Crystal & Symmetry & Case & Theory & Result \\
\hline
W2N3 & R-3m & no spin & DFT (r2SCAN) & volumetric mass density 11.82 g/cm3; cohesive energy of the solid 6.17 eV/atom; density of states at the Fermi energy 0.33 per eV per atom \\
AlTeBr & Pnma & - & r2SCAN+D4 & volumetric mass density 3.94 g/cm3; energy above the convex hull of competing phases -26 meV atom⁻¹ \\